Calculated properties

crystal & symmetry & method & result \\
\hline
Zr₃Ta₂C₅ & R3̄m, #166 & r2SCAN+rVV10 & elongation of the equilibrium shape 1.01; flatness of the equilibrium shape 1; share of the equilibrium shape on its main form of face 100 %; mean surface energy of the equilibrium shape 1.92 J/m²; formation energy of a 5 nm particle -0.732 eV per atom; sphericity of the equilibrium shape 0.81 \\
ordered BeTe₀.₅Se₀.₅ & I4̄2d, #122 & r2SCAN+rVV10 & elongation of the equilibrium shape 1; flatness of the equilibrium shape 1; share of the equilibrium shape on its main form of face 67 %; mean surface energy of the equilibrium shape 0.62 J/m²; formation energy of a 5 nm particle -0.574 eV per atom; sphericity of the equilibrium shape 0.905 \\
Li₁₃Mg₃ & Amm2, #38 & r2SCAN+rVV10 & elongation of the equilibrium shape 1.02; flatness of the equilibrium shape 1.004; mean surface energy of the equilibrium shape 0.62 J/m²; formation energy of a 5 nm particle 0.086 eV per atom; sphericity of the equilibrium shape 0.96 \\
TiP & P6₃/mmc, #194 & DFT (r2SCAN) & elongation of the equilibrium shape 1.25; flatness of the equilibrium shape 1; share of the equilibrium shape on its main form of face 50 %; mean surface energy of the equilibrium shape 1.51 J/m²; formation energy of a 5 nm particle -1.125 eV per atom; sphericity of the equilibrium shape 0.93 \\
MgSb₂ & Immm, #71 & r2SCAN+rVV10 & elongation of the equilibrium shape 1.11; flatness of the equilibrium shape 1.067; share of the equilibrium shape on its main form of face 38 %; mean surface energy of the equilibrium shape 0.44 J/m²; formation energy of a 5 nm particle -0.041 eV per atom \\
ThAu₂In & Fm3̄m, #225 & DFT (r2SCAN) & elongation of the equilibrium shape 1; flatness of the equilibrium shape 1; mean surface energy of the equilibrium shape 1.038 J/m²; formation energy of a 5 nm particle -0.514 eV per atom; sphericity of the equilibrium shape 0.97 \\
Fe₂Ni₃ & C2/m, #12 & DFT (r2SCAN) & elongation of the equilibrium shape 1.02; flatness of the equilibrium shape 1.01; mean surface energy of the equilibrium shape 2.322 J/m²; formation energy of a 5 nm particle 0.131 eV per atom; sphericity of the equilibrium shape 0.94 \\
BaTiTeO6 & P312 & DFT (r2SCAN) & elongation of the equilibrium shape 1; flatness of the equilibrium shape 1.173; share of the equilibrium shape on its main form of face 36 %; mean surface energy of the equilibrium shape 0.81 J/m²; formation energy of a 5 nm particle -2.354 eV per atom; sphericity of the equilibrium shape 0.93 \\
GeIrO₄ & Cmmm, #65 & DFT (r2SCAN) & elongation of the equilibrium shape 1.01; flatness of the equilibrium shape 1.372; share of the equilibrium shape on its main form of face 29 %; mean surface energy of the equilibrium shape 1.64 J/m²; formation energy of a 5 nm particle -1.150 eV per atom \\
CaIrO3 & Pnma & DFT (r2SCAN) & elongation of the equilibrium shape 1.04; flatness of the equilibrium shape 1.07; share of the equilibrium shape on its main form of face 29 %; mean surface energy of the equilibrium shape 1.431 J/m²; formation energy of a 5 nm particle -1.731 eV per atom; sphericity of the equilibrium shape 0.94 \\
scheelite-type BaWO₄ & - & DFT (r2SCAN) & elongation of the equilibrium shape 1; flatness of the equilibrium shape 1.18; share of the equilibrium shape on its main form of face 44 %; mean surface energy of the equilibrium shape 0.52 J/m²; formation energy of a 5 nm particle -2.805 eV per atom; sphericity of the equilibrium shape 0.93 \\
Ni₅Ga₃ & Cmmm, #65 & DFT (r2SCAN) & elongation of the equilibrium shape 1.03; flatness of the equilibrium shape 1.027; mean surface energy of the equilibrium shape 1.67 J/m²; formation energy of a 5 nm particle -0.201 eV per atom; sphericity of the equilibrium shape 0.91 \\
Sc₃Pt₂In₃ & P6̄2m, #189 & DFT (r2SCAN) & elongation of the equilibrium shape 1; flatness of the equilibrium shape 1.061; share of the equilibrium shape on its main form of face 53 %; mean surface energy of the equilibrium shape 1.27 J/m²; formation energy of a 5 nm particle -0.757 eV per atom; sphericity of the equilibrium shape 0.95 \\
Sc₄As₃Te & Cmmm, #65 & DFT (r2SCAN) & elongation of the equilibrium shape 1.02; flatness of the equilibrium shape 1.01; share of the equilibrium shape on its main form of face 67 %; mean surface energy of the equilibrium shape 0.612 J/m²; formation energy of a 5 nm particle -1.420 eV per atom; sphericity of the equilibrium shape 0.81 \\
Th₄C₃ & R3̄m, #166 & r2SCAN+D4 & elongation of the equilibrium shape 1; flatness of the equilibrium shape 1.53; share of the equilibrium shape on its main form of face 38 %; mean surface energy of the equilibrium shape 1.10 J/m²; formation energy of a 5 nm particle -0.174 eV per atom \\
Mg₃Pd₃Zn₂ & Immm, #71 & r2SCAN+rVV10 & elongation of the equilibrium shape 1.04; flatness of the equilibrium shape 1.01; mean surface energy of the equilibrium shape 1.412 J/m²; formation energy of a 5 nm particle -0.383 eV per atom; sphericity of the equilibrium shape 0.95 \\
Ba₂YInSe₅ & Cmc2₁, #36 & r2SCAN+rVV10 & elongation of the equilibrium shape 1.04 \\
MnFe8 & I4/mmm & DFT (r2SCAN) & elongation of the equilibrium shape 1.01; flatness of the equilibrium shape 1; share of the equilibrium shape on its main form of face 23 %; mean surface energy of the equilibrium shape 2.378 J/m²; formation energy of a 5 nm particle 0.265 eV per atom; sphericity of the equilibrium shape 0.97 \\
chalcopyrite BeSnAs₂ & - & r2SCAN+rVV10 & elongation of the equilibrium shape 1.018; flatness of the equilibrium shape 1; share of the equilibrium shape on its main form of face 31 %; mean surface energy of the equilibrium shape 1.02 J/m²; formation energy of a 5 nm particle -0.082 eV per atom; sphericity of the equilibrium shape 0.97 \\
La₄SI₅ & C2/m, #12 & r2SCAN+rVV10 & elongation of the equilibrium shape 1.86; flatness of the equilibrium shape 1.25; share of the equilibrium shape on its main form of face 42 %; mean surface energy of the equilibrium shape 0.34 J/m²; formation energy of a 5 nm particle -1.659 eV per atom; sphericity of the equilibrium shape 0.81 \\
Ta₂V₃Ge & P6₃/mmc, #194 & DFT (r2SCAN) & elongation of the equilibrium shape 1.14; flatness of the equilibrium shape 1; share of the equilibrium shape on its main form of face 30.5 %; mean surface energy of the equilibrium shape 2.58 J/m²; formation energy of a 5 nm particle 0.008 eV per atom; sphericity of the equilibrium shape 0.98 \\
SrO₂ & Immm, #71 & DFT (r2SCAN) & elongation of the equilibrium shape 1.47; flatness of the equilibrium shape 1.092; mean surface energy of the equilibrium shape 0.58 J/m²; formation energy of a 5 nm particle -2.001 eV per atom \\
In8SbAs7 & F-43m & r2SCAN+rVV10 & elongation of the equilibrium shape 1; flatness of the equilibrium shape 1; mean surface energy of the equilibrium shape 0.669 J/m²; formation energy of a 5 nm particle -0.172 eV per atom; sphericity of the equilibrium shape 0.93 \\
Zr₄SiC₃ & P6₃/mmc, #194 & DFT (r2SCAN) & elongation of the equilibrium shape 1.25; flatness of the equilibrium shape 1; share of the equilibrium shape on its main form of face 57 %; mean surface energy of the equilibrium shape 2.11 J/m²; formation energy of a 5 nm particle -0.688 eV per atom; sphericity of the equilibrium shape 0.91 \\